Within rev-vdW-DF2//r2SCAN+rVV10, SiH2 on the fully Si–H terminated Si(111) surface (coverage 0.87 per nm², reacted: SiH3 (with H from the surface, on Si)) (remark: not checked against measurements) is found to have a reactive adsorption energy E_ads vs. gas-phase adsorbate (more negative = stronger binding) of -2.77 eV.